Simulation summary

derived from a search for surface states (r²SCAN+rVV10) predicts that orthorhombic antiperovskite Ca3AsN (remark: may differ on a face or cut of like energy) has a surface band gap as a percentage of the bulk gap at the semi-local level of 51 %.